Calculated properties

With MACE-MPA-0 (machine-learned potential), we obtain for C15 PuNi2 (Fd-3m) (remark: doubtful: the cell is unstable against strain in DFT) a bulk modulus of 142 GPa. With r²SCAN, we obtain for Ag3NbSeTe3 (R3m) a bulk modulus of 22 GPa. With HSE06, we obtain for NbPt2Co (P4/mmm) a bulk modulus of 277 GPa. Calculations on PdCu4Ni2 (P-1) with PET-OMat-S (machine-learned potential) yield a bulk modulus of 165 GPa. With PET-OMat-S+D3(BJ) (machine-learned potential), we obtain for LuAgSSe (C2/m) a bulk modulus of 53 GPa. With MACE-MPA-0 (machine-learned potential), we obtain for CsRbAgBi (P21/m) a bulk modulus of 14 GPa. Calculations on Mg3CoAu2 (P4/mmm) with PET-OMat-S (machine-learned potential) yield a bulk modulus of 83 GPa. Calculations on Ti2WCu6 (P6/mmm) with PET-MAD-S 1.6 (machine-learned potential) yield a bulk modulus of 151 GPa. With PET-OMat-S (machine-learned potential), we obtain for Au2AlInO4 (R-3m) a bulk modulus of 136 GPa. Calculations on V6CrGe (Pm-3) with MACE-MPA-0 (machine-learned potential) yield a bulk modulus of 144 GPa. With BEEF-vdW, we obtain for RhTi4Al5 (P4/mmm) a bulk modulus of 123 GPa. Calculations on ZnTiPt6 (P4/mmm) with PET-MAD-S 1.6 (machine-learned potential) yield a bulk modulus of 192 GPa. Calculations on Ca3AlN3 (Cmcm) with SevenNet-l3i5 (machine-learned potential) yield a bulk modulus of 78 GPa. With PET-OMat-S (machine-learned potential), we obtain for LuFeC2 (P4/nmm) a bulk modulus of 191 GPa. Calculations on TiTa4Re5 (P4/mmm) with HSE06 yield a bulk modulus of 292 GPa. Calculations on CuInSbS4 (Imma) with r²SCAN yield a bulk modulus of 76 GPa. With SevenNet-l3i5 (machine-learned potential), we obtain for Zr2Co3NiSi4 (C222) a bulk modulus of 185 GPa. With PBEsol, we obtain for CaCoGe (C2/m) (at 6 GPa) a bulk modulus of 81 GPa. With r²SCAN, we obtain for Nb6NiCu (Pm-3) a bulk modulus of 184 GPa. Calculations on MgHg3SeTe3 (P3m1) with PET-MAD-S 1.6 (machine-learned potential) yield a bulk modulus of 39 GPa. Calculations on AuAg2 (Immm) with PET-OMat-S (machine-learned potential) yield a bulk modulus of 102 GPa. Calculations on Ca8Rh (Fm-3m) with PBEsol yield a bulk modulus of 20 GPa. With MACE-MPA-0 (machine-learned potential), we obtain for Sr2AuO2I (R-3m) a bulk modulus of 40 GPa. With MACE-MPA-0 (machine-learned potential), we obtain for Mg4IrNiIn2 (P-6m2) a bulk modulus of 68 GPa.